First-principles data

harmonic transition-state theory on rev-vdW-DF2 gives the reaction TiBr4* + SiH3* → TiBr3* + SiH3Br* on Si-terminated C49-TiSi2(021) (axes a < c < b) (remark: this method missed its lab check on barriers; the barrier may be too low, as DFT didn't follow the whole path; a lower minimum lies just before the saddle; DFT didn't follow the whole path) a log10 of the forward rate constant in site⁻¹ s⁻¹ at 200 °C and unit coverages of 5.2, a log10 of the forward rate constant in site⁻¹ s⁻¹ at 300 °C and unit coverages of 6.4 and a log10 of the forward rate constant in site⁻¹ s⁻¹ at 400 °C and unit coverages of 7.3.
harmonic transition-state theory on r²SCAN+rVV10//rev-vdW-DF2 predicts that the loss of one H atom from adsorbed CH$_{2}$CHCHCCCH$_{2}$ to the Al/Ir-terminated IrAl(110) surface, leaving CH$_{2}$CCCHCHCH* and H* (remark: the same calculation in rev-vdW-DF2 missed its lab check on barriers) has a log10(k$_{f}$/s⁻¹) at 200 °C of 6.6, a log10(k$_{f}$/s⁻¹) at 300 °C of 7.8, a log10(k$_{f}$/s⁻¹) at 400 °C of 8.6, a 300 °C reverse rate constant per site at unit coverages, log10(k/s⁻¹) of 5.6 and a log10 of the fraction of gas-phase collisions with the surface that lead to reaction at 300 °C of 0.0.
harmonic transition-state theory on r²SCAN+rVV10//rev-vdW-DF2 gives the reaction MoCp(CO)2(NO)* → MoCp(CO)(NO)* + CO* on Mo(110) precovered with 11.4 H per nm² (1.75 nm² cell) (remark: the same calculation in rev-vdW-DF2 missed its lab check on clean surfaces' barriers; an adsorbed state may be short-lived; the barrier may be too high, as the path starts above the reactants' lowest state; may be too fast, as any rise to the separated fragments isn't counted) a log10(k$_{f}$/s⁻¹) at 200 °C of -0.1, a log10(k$_{f}$/s⁻¹) at 300 °C of 2.2 and a log10(k$_{f}$/s⁻¹) at 400 °C of 3.8.
harmonic transition-state theory on r²SCAN+rVV10//rev-vdW-DF2 gives the reaction Al(CH3CH(CH2)CH3)2(EtCp)* → Al(CH3CH(CH2)CH3)(EtCp)* + CH3CH(CH2)CH3* on Al-terminated RuAl(100) (remark: the same calculation in rev-vdW-DF2 missed its lab check on barriers) a log10(k$_{f}$/s⁻¹) at 200 °C of 7.0, a log10(k$_{f}$/s⁻¹) at 300 °C of 7.8, a log10(k$_{f}$/s⁻¹) at 400 °C of 8.3, a 300 °C reverse rate constant per site at unit coverages, log10(k/s⁻¹) of 8.0 and a log10 of the fraction of gas-phase collisions with the surface that lead to reaction at 300 °C of 0.0.
harmonic transition-state theory on r²SCAN+rVV10//rev-vdW-DF2 predicts that SiICH$_{3}$* → CH$_{3}$* + SiI* on the Si-terminated (10$\bar{1}$1) surface of hexagonal MoSi$_{2}$ (remark: the same calculation in rev-vdW-DF2 missed its lab check on barriers) has a log10(k$_{f}$/s⁻¹) at 200 °C of -0.7, a log10(k$_{f}$/s⁻¹) at 300 °C of 1.6, a log10(k$_{f}$/s⁻¹) at 400 °C of 3.2 and a 300 °C reverse rate constant per site at unit coverages, log10(k/s⁻¹) of -0.4.
harmonic transition-state theory on r²SCAN+rVV10//rev-vdW-DF2 predicts that bond cleavage in CH$_{2}$OH* yielding HCHO* and H* on the Mo/N-terminated (001) facet of β-phase Mo$_{2}$N (remark: the same calculation in rev-vdW-DF2 missed its lab check on barriers; the program warned about an electronic state) has a log10(k$_{f}$/s⁻¹) at 200 °C of 7.4, a log10(k$_{f}$/s⁻¹) at 300 °C of 8.3 and a log10(k$_{f}$/s⁻¹) at 400 °C of 9.0.
harmonic transition-state theory on optB88-vdW//rev-vdW-DF2 gives the reaction Rh(EtCp)(cod)* → Rh(cod)* + (EtCp)* on Rh(211) (cod: 1,5-cyclooctadiene) (remark: the same calculation in rev-vdW-DF2 missed its lab check on barriers; the barrier may be far too high, as the path may not begin at the reactant's lowest pose) a log10(k$_{f}$/s⁻¹) at 200 °C of 8.6, a log10(k$_{f}$/s⁻¹) at 300 °C of 9.4, a log10(k$_{f}$/s⁻¹) at 400 °C of 10.0, a 300 °C reverse rate constant per site at unit coverages, log10(k/s⁻¹) of -6.4 and a log10 of the fraction of gas-phase collisions with the surface that lead to reaction at 300 °C of 0.0.
harmonic transition-state theory on rev-vdW-DF2 gives CH$_{3}$CH$_{2}$C(O)CHCHCHCH* → CH$_{3}$CHC(O)CHCHCHCH* + H* on Ir(111) (remark: this method missed its lab check on barriers) a log10(k$_{f}$/s⁻¹) at 200 °C of 8.4, a log10(k$_{f}$/s⁻¹) at 300 °C of 9.0, a log10(k$_{f}$/s⁻¹) at 400 °C of 9.5 and a 300 °C reverse rate constant per site at unit coverages, log10(k/s⁻¹) of 5.2.
harmonic transition-state theory on optB88-vdW//rev-vdW-DF2 predicts that the loss of one H atom from adsorbed HN(CH$_{3}$)$_{2}$ to the Al/Co-terminated CoAl(110) surface, leaving N(CH$_{3}$)$_{2}$* and H* (remark: the same calculation in rev-vdW-DF2 missed its lab check on barriers) has a log10(k$_{f}$/s⁻¹) at 200 °C of 4.5, a log10(k$_{f}$/s⁻¹) at 300 °C of 6.0, a log10(k$_{f}$/s⁻¹) at 400 °C of 7.1, a 300 °C reverse rate constant per site at unit coverages, log10(k/s⁻¹) of 2.0 and a log10 of the fraction of gas-phase collisions with the surface that lead to reaction at 300 °C of -2.3.
harmonic transition-state theory on r²SCAN+rVV10//rev-vdW-DF2 predicts that the reaction Hhfac* → hfac* + H* on Ru(0001) (Hhfac: hexafluoroacetylacetone (enol), hfac: hexafluoroacetylacetonate) (remark: the same calculation in rev-vdW-DF2 missed its lab check on barriers) has a log10(k$_{f}$/s⁻¹) at 200 °C of 6.3, a log10(k$_{f}$/s⁻¹) at 300 °C of 7.5, a log10(k$_{f}$/s⁻¹) at 400 °C of 8.4, a 300 °C reverse rate constant per site at unit coverages, log10(k/s⁻¹) of 1.5 and a log10 of the fraction of gas-phase collisions with the surface that lead to reaction at 300 °C of 0.0.
harmonic transition-state theory on rev-vdW-DF2 gives the reaction Al(N(CH3)2)3* + ScCl3* → Al(N(CH3)2)3Cl* + ScCl2* on Al/Sc-terminated Al3Sc(111) (remark: this method missed its lab check on barriers) a log10 of the forward rate constant in site⁻¹ s⁻¹ at 200 °C and unit coverages of -1.5, a log10 of the forward rate constant in site⁻¹ s⁻¹ at 300 °C and unit coverages of 0.9, a log10 of the forward rate constant in site⁻¹ s⁻¹ at 400 °C and unit coverages of 2.6 and a 300 °C reverse rate constant per site at unit coverages, log10(k/s⁻¹) of 9.5.
harmonic transition-state theory on optB88-vdW//rev-vdW-DF2 gives CH$_{2}$CNH* → CH$_{2}$CN* + H* on Cu(111) (remark: the same calculation in rev-vdW-DF2 missed its lab check on barriers) a log10(k$_{f}$/s⁻¹) at 200 °C of 8.4, a log10(k$_{f}$/s⁻¹) at 300 °C of 9.5, a log10(k$_{f}$/s⁻¹) at 400 °C of 10.3, a 300 °C reverse rate constant per site at unit coverages, log10(k/s⁻¹) of 6.4 and a log10 of the fraction of gas-phase collisions with the surface that lead to reaction at 300 °C of -2.5.
harmonic transition-state theory on rev-vdW-DF2 gives the loss of one H atom from adsorbed CH$_{2}$CCHCCH$_{2}$ to the Al/Ni-terminated NiAl(110) surface, leaving CH$_{2}$CCHCCH* and H* (remark: this method missed its lab check on barriers) a log10(k$_{f}$/s⁻¹) at 200 °C of 3.1, a log10(k$_{f}$/s⁻¹) at 300 °C of 4.9, a log10(k$_{f}$/s⁻¹) at 400 °C of 6.1 and a 300 °C reverse rate constant per site at unit coverages, log10(k/s⁻¹) of 6.1.
harmonic transition-state theory on rev-vdW-DF2 gives the reaction Rh(cyclo[CCHCHCHCH])(CO)2* → Rh(CO)2* + cyclo[CCHCHCHCH]* on Si-terminated MnP-type RhSi(011) (axes b < a < c) (remark: this method missed its lab check on barriers) a log10(k$_{f}$/s⁻¹) at 200 °C of 6.8, a log10(k$_{f}$/s⁻¹) at 300 °C of 7.9, a log10(k$_{f}$/s⁻¹) at 400 °C of 8.7 and a 300 °C reverse rate constant per site at unit coverages, log10(k/s⁻¹) of 4.7.
harmonic transition-state theory on RPBE//rev-vdW-DF2 predicts that CH$_{3}$NH(ads) → CH$_{3}$(ads) + NH(ads) on NbSi$_{2}$(10$\bar{1}$2) with Si termination (remark: the surface itself rearranges) has a log10(k$_{f}$/s⁻¹) at 200 °C of -9.4, a log10(k$_{f}$/s⁻¹) at 300 °C of -5.3, a log10(k$_{f}$/s⁻¹) at 400 °C of -2.4 and a 300 °C reverse rate constant per site at unit coverages, log10(k/s⁻¹) of -10.9.
harmonic transition-state theory on RPBE//rev-vdW-DF2 gives the elementary step cyclo[C(CCH$_{3}$)CCCHCH]* → cyclo[C(CCH$_{2}$)CCCHCH]* + H* on the Ni/Si-terminated NiSi(111) surface a log10(k$_{f}$/s⁻¹) at 200 °C of 2.7, a log10(k$_{f}$/s⁻¹) at 300 °C of 4.4, a log10(k$_{f}$/s⁻¹) at 400 °C of 5.7 and a 300 °C reverse rate constant per site at unit coverages, log10(k/s⁻¹) of 4.0.
harmonic transition-state theory on RPBE//rev-vdW-DF2 gives the reaction SiOH* → OH* + Si* on W(110) a log10(k$_{f}$/s⁻¹) at 200 °C of 1.8, a log10(k$_{f}$/s⁻¹) at 300 °C of 3.6, a log10(k$_{f}$/s⁻¹) at 400 °C of 4.9 and a 300 °C reverse rate constant per site at unit coverages, log10(k/s⁻¹) of 6.1.
harmonic transition-state theory on optB88-vdW//rev-vdW-DF2 predicts that the reaction Ta(CH3NCH2)(N(CH3)2)* → Ta(N(CH3)2)* + CH3NCH2* on N-terminated ε-TaN(10-11) (remark: the same calculation in rev-vdW-DF2 missed its lab check on barriers) has a log10(k$_{f}$/s⁻¹) at 200 °C of 4.8, a log10(k$_{f}$/s⁻¹) at 300 °C of 6.3, a log10(k$_{f}$/s⁻¹) at 400 °C of 7.3 and a 300 °C reverse rate constant per site at unit coverages, log10(k/s⁻¹) of 5.4.
harmonic transition-state theory on r²SCAN+rVV10//rev-vdW-DF2 predicts that the reaction Ti(CH3)Br3* → TiBr3* + CH3* on Al-terminated Al3Ti(110) (remark: the same calculation in rev-vdW-DF2 missed its lab check on barriers; a stray imaginary mode, so a lower structure may lie near; may include the slab's own magnetism; no saddle was found on the path) has a log10(k$_{f}$/s⁻¹) at 200 °C of 10.4, a log10(k$_{f}$/s⁻¹) at 300 °C of 11.2 and a log10(k$_{f}$/s⁻¹) at 400 °C of 11.9.
harmonic transition-state theory on RPBE//rev-vdW-DF2 gives the surface reaction CH$_{3}$N(CH$_{2}$)CH$_{3}$(a) → N(CH$_{3}$)$_{2}$(a) + CH$_{2}$(a) over Al-terminated TiAl(110) (γ phase) a log10(k$_{f}$/s⁻¹) at 200 °C of 4.9, a log10(k$_{f}$/s⁻¹) at 300 °C of 6.4, a log10(k$_{f}$/s⁻¹) at 400 °C of 7.5 and a 300 °C reverse rate constant per site at unit coverages, log10(k/s⁻¹) of 0.6.
harmonic transition-state theory on rev-vdW-DF2 gives CH$_{3}$CHCH* → CH$_{3}$CHC* + H* on Co(0001) (remark: this method missed its lab check on barriers) a log10(k$_{f}$/s⁻¹) at 200 °C of 11.3, a log10(k$_{f}$/s⁻¹) at 300 °C of 11.7, a log10(k$_{f}$/s⁻¹) at 400 °C of 11.9 and a 300 °C reverse rate constant per site at unit coverages, log10(k/s⁻¹) of 8.4.
harmonic transition-state theory on r²SCAN+rVV10//rev-vdW-DF2 gives breakup of surface-bound N$_{2}$ into 2 adsorbed N on TaSi$_{2}$(10$\bar{1}$2) terminated by Si (remark: the same calculation in rev-vdW-DF2 missed its lab check on barriers) a log10(k$_{f}$/s⁻¹) at 200 °C of 0.5, a log10(k$_{f}$/s⁻¹) at 300 °C of 2.4, a log10(k$_{f}$/s⁻¹) at 400 °C of 3.8 and a log10 of the fraction of gas-phase collisions with the surface that lead to reaction at 300 °C of -9.8.
harmonic transition-state theory on r²SCAN+rVV10//rev-vdW-DF2 predicts that CCO* → CO* + C* on Ni(111) (remark: the same calculation in rev-vdW-DF2 missed its lab check on barriers) has a log10(k$_{f}$/s⁻¹) at 200 °C of 2.0, a log10(k$_{f}$/s⁻¹) at 300 °C of 3.9, a log10(k$_{f}$/s⁻¹) at 400 °C of 5.1 and a 300 °C reverse rate constant per site at unit coverages, log10(k/s⁻¹) of 3.0.